First-principles data

Within r2SCAN, monoclinic Ag<sub>2</sub>CdGeTe<sub>2</sub>Se<sub>2</sub> (C2) is found to have a volume of 29 Å³ per atom.
monoclinic NbWS<sub>4</sub> (Pm) was studied in rev-vdW-DF2, where its volume equals 18 Å³ per atom.
BaRhZn3 (Imma) was studied in r2SCAN+rVV10, where its volume equals 22 Å³ per atom.
monoclinic Sr<sub>2</sub>Ag<sub>2</sub>Sn (C2/c) was studied in r2SCAN, where its volume equals 28 Å³ per atom.
Cu2CdGeTe2S2 (Pmn21) was studied in r2SCAN, where its volume equals 24 Å³ per atom.
Within HSE06, rhombohedral ZnSn(BO<sub>3</sub>)<sub>2</sub> (R-3) is found to have a volume of 10 Å³ per atom.
Within r2SCAN+U+rVV10, orthorhombic La<sub>4</sub>PtO<sub>8</sub> (Cmmm) is found to have a volume of 14 Å³ per atom.
Within HSE06+D3, KNbSBr4 (C2) is found to have a volume of 29 Å³ per atom.
Within r2SCAN+rVV10, Hg2Ge2As3P (C2) is found to have a volume of 24 Å³ per atom.
YZnAsO (P4/nmm) was studied in r2SCAN+rVV10, where its volume equals 17 Å³ per atom.
monoclinic ReGe<sub>2</sub> (C2/m) was studied in r2SCAN, where its volume equals 16 Å³ per atom.
Within r2SCAN, hexagonal Ti<sub>2</sub>Si (P6<sub>3</sub>/mmc) is found to have a volume of 15 Å³ per atom.